Calculated properties

## Rh(NH$_3$)$_6$³⁺ (aq), octahedral, singlet
B3LYP-D4/C-PCM with no outer waters results
bond distance between Rh and the ammonia nitrogen: 2.088 angstrom